Computed values

r²SCAN+U+rVV10 gives Fe4Sb2O(CO2)2F20 (P1, triclinic) a density of 3.51 g/cm³ and an energy above competing phases of 39 meV/atom. r²SCAN+rVV10 gives Bi8Te (Pnma, orthorhombic) a density of 9.47 g/cm³, an energy above competing phases of 26 meV/atom, a cohesive energy of 2.57 eV/atom and a states at Fermi level of 0.14 per eV per atom.